When an O atom (bonded to 2 Ga and 1 Zn; 3.89 Å from the defect) at interstitial H (charge +1; as a hydroxyl; nearest metals Ga at 2.3 Å, Ga at 2.6 Å, Ga at 2.7 Å, Ga at 3.1 Å and Ga at 3.3 Å) in gallium zinc oxide (amorphous, 2 Ga per 1 Zn) is calculated with LAK on r²SCAN geometries (remark: such values missed their lab check; a learned potential made the glass; includes a lasting rearrangement of the glass; the sign means little, as η is near 1), the quadrupole coupling C_Q of ¹⁷O is -4.54 MHz.
When the Zr–Ga complex (Zr(Si)–Ga(Si)) in α-quartz silicon dioxide (#154) (charge 0, spin 1/2, about C1 symmetry, nucleus: Si with 4 O at 1.61 to 1.63 Å, 3.21 Å from the atom with the most spin) is calculated with HSE06 (remark: HSE06, which gave the structure, may spread the hole too far), the net spin on the atom (in its Voronoi cell) is 0.000 electrons.
When the reaction SiCl* → Cl* + Si* on Ni-terminated δ-Ni2Si(100) (axes b < a < c) precovered with 15.3 Si per nm² (1.05 nm² cell) is calculated with RPBE//rev-vdW-DF2 (remark: the barrier may be too high, as the path starts above the reactants' lowest state; the clean surface's value is doubtful), the energy of the transition state less that on the clean surface, both relative to the gas is 1.34 eV.
When the etch step (*Ge)3Ge(NH2) + HCl(g) → (*Ge)2GeCl(NH2) + *GeH (HCl breaking the Ge-Ge back bond) on Ge(111) terminated with one H per outermost Ge atom (1.25 nm² supercell) is calculated with r²SCAN+rVV10 (remark: this method missed its lab check on barriers; a higher saddle may lie on the way), the activation barrier (from the adsorbed state) is 1.98 eV, the transition-state energy (relative to the separated reactants) is 1.28 eV and the reverse barrier is 1.00 eV.
When the aqueous conversion of [Ge(C2H3NO2)(OH)3]⁻ (trigonal bipyramidal, singlet, ligand bound by 1 O on N and 1 carbonyl O) to [Ge(C2H4NO2)(OH)4]⁻ (trigonal bipyramidal, singlet, ligand bound by 1 O on N, protonated at amide N) (balanced by liquid water; ligand, in any protonation state: acetohydroxamate) is calculated with LC-ωPBE-D3(BJ)/SMD//B3LYP-D4 with no outer waters (remark: not checked against measurements), the standard Gibbs energy change at 25 °C is 13.7 kJ/mol.
When one impact of a neutral 25 eV Cl atom on Si(100)-(2×1) surface with all dimers doubly occupied by Br (one per dimer atom) (polar angle 0°, aim 0.1 Å from highest Si, trajectory clearing Br at 2.1 Å above the top by 0.77 Å and Si at the top by 0.10 Å, T_slab = 0 K) is calculated with r2SCAN (remark: not checked against measurements; one trajectory, not a mean), the lasting energy change (of the relaxed slab and whatever left it, at rest, over the untouched slab and the free projectile) is 3.81 eV.
We ran LAK on r²SCAN geometries on an O atom (bonded to 1 In and 2 Ga; 3.28 Å from the defect) at an O vacancy holding one H (charge -1; as H on metal; the missing O was bonded to 1 In and 2 Ga; nearest metals Ga at 1.7 Å, Ga at 1.9 Å, In at 2.2 Å, In at 3.2 Å and Ga at 3.5 Å) in amorphous In-Ga oxide (In:Ga = 1:2) (remark: such values missed their lab check; a learned potential made the glass; the structure isn't a minimum in HSE06; metals trap two of the electrons, and in HSE06 such forms are almost never as stable as charge +1; the sign means little, as η is near 1) and found that its quadrupole coupling C_Q of ¹⁷O is 3.79 MHz.
When an In atom (neighbours O at 2.03, 2.09, 2.13, 2.29 and 2.35 Å; nearest metal In at 3.13 Å; 2.31 Å from the defect) at an O vacancy (charge +2; the missing O was bonded to 3 In; nearest metals In at 2.0 Å, In at 2.3 Å, Zn at 3.3 Å, In at 3.3 Å and In at 3.6 Å) in amorphous In-Zn oxide (In:Zn = 2:1) is calculated with LAK ΔSCF on r²SCAN geometries (remark: not checked against measurements; a learned potential made the glass; the structure isn't a minimum in HSE06; includes a lasting rearrangement of the glass; without the cell's charged background, about 0.2 eV higher per unit of positive charge), the core-level In 3d binding-energy shift (relative to its element's mean in the defect-free film) is 0.17 eV.
When [MoO(HPO4)(H2O)4] (solvent: water) (octahedral, singlet, ligand bound by 1 phosphoryl O, protonated at phosphoryl O; ligand, in any protonation state: phosphate) is calculated with B3LYP-D4/C-PCM with 12 explicit outer waters, the mean bond length from Mo to the ligand's phosphoryl O is 2.096 Å, the mean bond length from Mo to oxo is 1.679 Å, the mean bond length from Mo to water is 2.214 Å, the number of hydrogen bonds donated to the outer waters is 7 and the number of hydrogen bonds accepted from the outer waters is 7.
When the Ga–Al complex (Ga(Hf)–Al(Hf)) in HZO (#7) (polar orthorhombic phase, Hf and Zr in alternate (001) planes, charge -1, spin 1/2, about C1 symmetry, nucleus: O with 1 Ga at 1.90 Å, 1 Zr at 2.16 Å and 1 Hf at 2.22 Å, 2.91 Å from the atom with the most spin) is calculated with PBEsol on HSE06 geometries (remark: this charge is never the stable one), the isotropic ¹⁷O hyperfine coupling a is -3.86 MHz, the axial ¹⁷O hyperfine coupling b (A∥ = a + 2b) is -6.11 MHz, the quadrupole coupling eQVzz/h of ¹⁷O is -3.83 MHz and the net spin on the atom (in its Voronoi cell) is 0.037 electrons.
When aqueous [Sn(C2H7O7P2)(H2O)4]⁺ (roughly square pyramidal, singlet, ligand bound by 1 phosphoryl O, protonated at alcohol O and phosphoryl O ×3; ligand, in any protonation state: 1-hydroxyethane-1,1-diphosphonate) is calculated with ωB97M-V/SMD//B3LYP-D4 with no outer waters, the Wiberg bond order from Sn to the ligand's phosphoryl O is 0.43, the lowest Wiberg bond order from Sn to water is 0.11 and the highest Wiberg bond order from Sn to water is 0.36.
We ran RPBE on r²SCAN+rVV10 geometries on an orthorhombic (Pca2_1) HfO2(001) ferroelectric capacitor with Mo(110) electrodes at zero bias (8 cation planes thick, bcc Mo strained to fit the film, abrupt single-domain model, polarization counted from cubic fluorite, with 1/2 N added for each outermost cation at its top interface, polarized away from the top interface) (remark: not checked against measurements; includes any change in the interface's reconstruction) and found that its energy change from the stoichiometric interface (relative to N2 at 0 K, uncorrected) is -1.38 eV per N added.